Compound	Symmetry	Case	Theory	Result
Au3SnSb2	I4/mmm	Mg substituting for Sn, 1 in 5	GGA-PBEsol	substitutional energy -0.30 eV
YSc2Pd4In	R-3m	(10-10) surface, 4.0 Å film	r²SCAN	density of states N(E) averaged over approximately EF ± 0.2 eV 0.686 states/eV per atom